DFT results

Compound	Symmetry	Case	Functional	Remark	Result
orthorhombic SnSi5C3Ge3	Pmm2, orthorhombic	neutral Sn-on-Si antisite (site 4 of 5), 48 atoms/cell	LDA	-	DOS near EF (about ±0.4 eV) 0.105 states/eV per atom
VRu3	P63/mmc	(0001) surface, 6.3 Å film	r²SCAN+SOC	-	DOS near EF (about ±0.2 eV) 1.153 states/eV per atom
tetragonal Sn4AuNi	P4/mmm, tetragonal	-	MACE-MPA-0 (machine-learned potential)	-	isotropic shear modulus μ (Hill approximation) 16.91 GPa; E_VRH 47.16 GPa; stiffness matrix element C11 100.7 GPa; stiffness matrix element C12 69.37 GPa; stiffness matrix element C13 54.89 GPa; stiffness matrix element C33 113.0 GPa
WSTe	-	neutral S-on-W antisite (6-fold site) in a sheet, 36-atom cell, μi = μi(pure element)	HSE	-	formation enthalpy 5.34 eV
tetragonal ZnCu2Sr2O2Se2(100) surface	I4/mmm, tetragonal	film 6.0 angstroms in thickness	r²SCAN+D3(BJ)-ATM	-	EA 2.95 eV
NbPt9Ga2	P4/mmm	Ge substituting for Ga, 1 in 4	r²SCAN	-	DOS near EF (about ±0.4 eV) 0.377 states/eV per atom
tetragonal Cu5Pd2Rh(100) surface	I4/mmm, tetragonal	film 7.6 angstroms in thickness	r²SCAN	-	surface energy per unit area 1.77 J/m²
cubic IrBaCsH6	F-43m, cubic	-	r²SCAN	-	volume per atom 16.3 Å³/atom
Au3BaGe	-	(100) slab, about 12 Å thick, orientation given in the ordered crystal's axes, with silver in place of the outermost gold	r²SCAN	-	DOS near EF (about ±0.2 eV) 0.468 states/eV per atom
orthorhombic AlGaSe3	Cmc21, orthorhombic	-	HISS+SOC	-	computed energy gap 2.97 eV
monoclinic K2NH5	Cm, monoclinic	-	GGA-PBEsol	-	static dielectric constant ε0 6.6
MgCd2HgSe4	I-42m	-	LDA	-	computed width of the largest electronic gap close to EF 0.400 eV; computed energy gap between occupied and unoccupied states 0.400 eV
tetragonal VTiSi	P4/nmm, tetragonal	-	LAK	-	DOS near EF (about ±0.4 eV) 0.519 states/eV per atom
monoclinic Ga4InN5	Cm, monoclinic	neutral vacancy on the N sublattice (site 4 of 5), 30-atom cell, μi = μi(pure element)	LDA	doubtful: it includes the strain energy of another functional's geometry	formation enthalpy 2.88 eV
rhombohedral In4SnMnS8	R3m, rhombohedral	neutral Sn-on-S antisite (next to 3 In and 1 Sn), 28-atom cell, μi = μi(pure element)	LDA	not the ground state; doubtful: it includes the strain energy of another functional's geometry	formation enthalpy 2.47 eV
orthorhombic CdMg3O4	Cmmm, orthorhombic	N dopant on an O site (next to 1 Cd and 5 Mg), 1-in-16 replacement	HSE	-	unit cell dimension a 6.191 Å; b 8.726 Å; lattice parameter c 3.075 Å; average distance from the dopant site to its 6 nearest neighbors 2.197 Å; per-atom volume change ΔV/V0 0.594 %
tetragonal CsClF	I4/mmm, tetragonal	-	PET-MAD-S 1.6+D3(BJ) (machine-learned potential)	-	wavenumber of the lowest-lying optical phonon at the Brillouin zone centre (negative if imaginary) 36.27 cm⁻¹
monoclinic In2Ba3Ge4(001) surface	C2/m, monoclinic	film 17.4 angstroms in thickness	r²SCAN	-	DOS near EF (about ±0.2 eV) 0.168 states/eV per atom
trigonal Ir5Ru9	P3m1, trigonal	Co dopant on a Ru site (site 4 of 9), x_Co = 11.1%	r²SCAN+rVV10	-	DOS near EF (about ±0.4 eV) 0.864 states/eV per atom; spin polarization near EF -2.55 %; highest spin moment of any atom 1.949 μB
monoclinic Be2Si2AsP3	C2, monoclinic	-	r²SCAN	-	incompressibility 96 GPa
Sn6Si5C	Cm	-	r²SCAN	-	unit cell dimension a 15.37 Å; b 4.082 Å; lattice parameter c 9.941 Å; density 4.789 g cm⁻³; average nearest-neighbor distance 2.376 Å; lattice parameter β (conventional cell) 105.9 deg
monoclinic Sn3Ge2S2Se8	Cm, monoclinic	-	r²SCAN+D3(BJ)	-	volume per atom 24.4 Å³/atom
trigonal CaSrGe	P31m, trigonal	Ta dopant on a Sr site, 1-in-9 replacement	r²SCAN	-	total spin magnetic moment of the cell 1 μB; highest spin moment of any atom 0.129 μB
tetragonal ZnAgPd2	P4/mmm, tetragonal	neutral Ag-on-Pd antisite, 32-atom cell, μi = μi(pure element)	HSE	doubtful: it includes the strain energy of another functional's geometry	formation enthalpy 0.79 eV